DFT results

According to ωB97M-V//r2SCAN+rVV10, octafluorocyclobutane adsorbed on amorphous SiO2 with 4.1 OH per nm² (adsorbed as the whole molecule, 0.69 per square nanometre) (remark: the same calculation in r2SCAN+rVV10 missed its lab check; one small patch, and a learned potential made the glass; the surface is metastable, as it has a lower form) has a binding energy to the surface (negative if bound) of -0.61 eV.